| Compound | Symmetry | Method | Result | measured |
|---|---|---|---|---|
| RePbO$_{4}$Cl | Pmn2$_{1}$ | GW (G₀W₀@r2SCAN) | calculated minimum direct energy gap 5.83 eV; calculated band gap in the presence of spin-orbit coupling 5.37 eV; calculated lowest direct bandgap including spin-orbit interaction 5.50 eV | - |
| 2H-CuYO$_{2}$ | - | GW (G₀W₀@r2SCAN) | calculated minimum direct energy gap 4.36 eV; calculated band gap in the presence of spin-orbit coupling 4.20 eV; calculated lowest direct bandgap including spin-orbit interaction 4.32 eV | CuYO2 (phase not stated): optical gap = 3.5 eV |
| TiU$_{2}$Rb$_{3}$Te$_{6}$ | C2/m | HSE06 | calculated minimum direct energy gap 0.77 eV | - |
| TaAgS$_{3}$ | Cmcm | GW (G₀W₀@HSE06) | calculated minimum direct energy gap 0.93 eV | - |